When ordered Cd0.75Zn0.25S [Pm] is calculated with r2SCAN meta-GGA, the directionally averaged hole effective mass (harmonic mean) is 0.463 m_e.

We ran DFT (PBE) on AlGaS3 [R3c] and found that its directionally averaged hole effective mass (harmonic mean) is 0.636 m_e.

We ran DFT (PBE) on cubic BaO3Zr (+2.25% uniaxial strain along [001]) (remark: doubtful) and found that its directionally averaged hole effective mass (harmonic mean) is 1.280 m_e.

When B2NP [Amm2] (at 3 GPa) is calculated with r2SCAN+D4 (remark: doubtful), the directionally averaged hole effective mass (harmonic mean) is 0.447 m_e.

We ran DFT (PBE) on AlBGaP3 [C222_1] (+3% shear strain between [010] and [001]) and found that its directionally averaged hole effective mass (harmonic mean) is 0.341 m_e, its energy relative to the unstrained structure is 3.993 meV/atom and its stress in shear is 2.464 GPa.

When MoNa2O4 [Fd-3m] (-1% uniaxial strain along [001]) is calculated with LAK (remark: doubtful), the directionally averaged hole effective mass (harmonic mean) is 7.172 m_e.

We ran mBJ on chalcopyrite As2SiZn and found that its directionally averaged hole effective mass (harmonic mean) is 0.241 m_e.

When AlLa2O6Sc [P4/mmm] (at 1.5 GPa) is calculated with DFT (PBE) (remark: doubtful), the directionally averaged hole effective mass (harmonic mean) is 0.770 m_e.

We ran revPBE on AlInO3 [R3c] (remark: doubtful) and found that its directionally averaged hole effective mass (harmonic mean) is 2.629 m_e.

We ran DFT (PBEsol) on ordered Mg0.25Cd0.5Zn0.25Te [Pm] (at 6 GPa) and found that its directionally averaged hole effective mass (harmonic mean) is 0.236 m_e.

We ran DFT (PBEsol) on TiO2(B) [C2/m] (+1.5% biaxial strain in the (001) plane) and found that its directionally averaged hole effective mass (harmonic mean) is 3.903 m_e, its energy relative to the unstrained structure is 5.550 meV/atom and its half-trace of the in-plane stress tensor (compression negative) is 5.190 GPa. Experiment gives unstrained TiO2 (anatase, I41/amd) a hole mass of 0.8 m_e.

We ran DFT (PBEsol) on Al2LaO6Y [I-42m] (-4.5% uniaxial strain along [001]) (remark: doubtful) and found that its directionally averaged hole effective mass (harmonic mean) is 1.879 m_e.

When ordered MgGe0.5Sn0.5O3 [R3] is calculated with mBJ, the directionally averaged hole effective mass (harmonic mean) is 2.224 m_e.

When AlGa2O6Sc [R3] is calculated with DFT (PBE) (remark: doubtful), the directionally averaged hole effective mass (harmonic mean) is 1.931 m_e.

We ran GFN1-xTB (tight binding) on BN [Fmm2] (-2% uniaxial strain along [010]) (remark: doubtful) and found that its directionally averaged hole effective mass (harmonic mean) is 1.368 m_e.

We ran DFT (PBE) on dolomite-type Mg0.5Cd0.5CO3 [R-3] (+5.4% shear strain between [1-100] and [0001]) (remark: doubtful) and found that its directionally averaged hole effective mass (harmonic mean) is 2.884 m_e.

When SiC [P-6m2] is calculated with rev-vdW-DF2 (remark: doubtful), the directionally averaged hole effective mass (harmonic mean) is 0.726 m_e. Experiment gives SiC (6H, P63mc) a hole mass of 1 m_e (single overall value).

We ran r2SCAN meta-GGA on AsBi3Ca2Mg4 [P3m1] and found that its directionally averaged hole effective mass (harmonic mean) is 0.191 m_e.

We ran LDA (VWN) on O4TaY [P-4m2] and found that its directionally averaged hole effective mass (harmonic mean) is 1.341 m_e.

We ran DFT (PBE) on SnCSi2O8 [C2] (remark: doubtful) and found that its directionally averaged hole effective mass (harmonic mean) is 3.567 m_e.

We ran rev-vdW-DF2 on WMo3O12 [Pm] (-1.5% biaxial strain in the (001) plane) and found that its directionally averaged hole effective mass (harmonic mean) is 1.772 m_e, its energy relative to the unstrained structure is 5.142 meV/atom and its half-trace of the in-plane stress tensor (compression negative) is -4.315 GPa.

When zircon-type LuO4V [I4_1/amd] is calculated with DFT (PBE) (remark: doubtful), the directionally averaged hole effective mass (harmonic mean) is 5.585 m_e.

When LuO14Ta2Y5 [C2/m] (on the lattice of LaY5Ta2O14) is calculated with DFT (PBE), the directionally averaged hole effective mass (harmonic mean) is 2.096 m_e.

We ran DFT-LDA on InGa3Al2N6 [Cm] (+1.5% biaxial strain in the (001) plane) and found that its directionally averaged hole effective mass (harmonic mean) is 0.683 m_e, its energy relative to the unstrained structure is 5.244 meV/atom and its half-trace of the in-plane stress tensor (compression negative) is 4.963 GPa.